Calculated properties

TaPd3 (space group Pmmn), (001) surface, 4.8 Å film / HSE06 / electron work function 4.95 eV
cerium gallium oxide CeGaO3 (space group Pnma, #62) / r2SCAN / largest local spin magnetic moment μ_spin 0.969 μ_B
Sn4GeC3 (space group Cm, #8) / PET-OMAD-S (machine-learned potential) / bulk modulus 84 GPa
silver zinc iodide Ag2ZnI4 (space group Pmn2_1, #31), substitutional Fe impurity at the Zn site, site fraction 1/4 / SevenNet-0 (machine-learned potential) / energy of substitution 1.43 eV
scandium zirconium nitride ScZr4N5 (space group I4/m, #87), (110) slab, thickness t = 20.3 Å / PBEsol / electron work function 2.37 eV
Ti-Nb-Zn compound Ti2NbZn (space group I4/mmm, #139) / LDA (VWN) / N(E) within ~0.2 eV of E_F 1.108 states/eV per atom / Fermi velocity averaged over the Fermi surface 2.693 10⁵ m/s
Pt2Pd4GeSi2 (space group P1, #1), neutral Pd-on-Pt antisite defect (3-fold site), 27-atom supercell, referenced to the pure elements / PET-OMat-S (machine-learned potential) / formation enthalpy -0.18 eV
In5PAs2Sb2 (space group Imm2, #44), (100) slab, thickness t = 8.8 Å / HISS+SOC / electron affinity 3.73 eV
Ta2MoWIr6Co6 (space group Imm2, #44) / MACE-MPA-0 (machine-learned potential) / Hill shear modulus 137.9 GPa / modulus of elasticity (Hill average) 358.1 GPa / highest Γ-point phonon frequency of the simulation cell 232.5 1/cm / mixing energy relative to TaWIr3Co3 and TaMoIr3Co3 in the Amm2 structure 0.712 meV per atom / VRH Poisson's ratio 0.298 / longitudinal wave speed c_L in a polycrystal 5.398 km s⁻¹
vanadium ruthenium silicide VRu3Si2 (space group P4/mmm, #123), (110) slab, thickness t = 8.2 Å / r2SCAN (remark: doubtful) / electron work function 4.71 eV
Ir-Ni-Cu-Al compound IrNiCu2Al4 (space group Cmm2, #35), neutral Ni monovacancy, 32-atom supercell, referenced to the pure elements / r2SCAN / formation enthalpy 1.85 eV
zinc tantalum oxide Zn3Ta2O8 (space group C2/c, #15), substitutional As impurity at the Zn site (site 1 of 2), site fraction 1/6 / TASK / cell spin magnetic moment 0.997 μ_B / largest local spin magnetic moment μ_spin 0.427 μ_B
BaCaCdAsBi (space group Cmc2_1, #36), (100) slab, thickness t = 6.8 Å / SG4 / electron affinity 3.30 eV
YFe2GeP (space group I4mm, #107), (100) slab, thickness t = 7.7 Å / HSE06 / N(E) within ~0.2 eV of E_F 0.237 states/eV per atom / spin polarization near the Fermi level 60.44 % / largest local spin magnetic moment μ_spin 2.757 μ_B
Ta-Co-Cu-Al compound TaCoCuAl (space group F-43m, #216), (110) slab, thickness t = 10.5 Å / r2SCAN / electron work function 4.75 eV
NbSn2S5Se (space group P1), In substituting for Sn (next to 6 S), 1 in 8 / r2SCAN / N(E) within ~0.4 eV of E_F 0.226 states/eV per atom
YNi4ZnSn2 (space group R-3m) / HSE06 (remark: doubtful: it includes the strain energy of another functional's geometry) / E_f -0.38 eV/atom
Ti-Ta-Ni-Al compound Ti2TaNi2Al5 (space group P4/mbm, #127), (100) slab, thickness t = 8.6 Å / PBEsol / electron work function 4.07 eV
Ni2As (space group Fm-3m), Ag substituting for Ni, 1 in 16 / PBEsol / N(E) within ~0.4 eV of E_F 0.793 states/eV per atom
Ti3C2N (space group Immm, #71), (010) slab, thickness t = 4.3 Å / LDA (remark: doubtful: it includes the strain energy of another functional's geometry) / E_surf 2.12 J/m²
Ba-Pd-Cu compound Ba8Pd3Cu (space group R-3m, #166) / r2SCAN+D3(BJ)-ATM / N(E) within ~0.4 eV of E_F 0.771 states/eV per atom
Pt-Pd compound Pt2Pd5 (space group C2/m, #12) / N12 / N(E) within ~0.4 eV of E_F 1.718 states/eV per atom
Mn2Co3NiAu2N (space group Fmm2, #42) / PBEsol / E_f -0.03 eV/atom
RbBr2Cl (space group P-1), Se substituting for Br (4-fold site), 1 in 12 / HSE06 / computed occupied-unoccupied gap 1.782 eV / cell spin magnetic moment 1 μ_B / largest local spin magnetic moment μ_spin 0.461 μ_B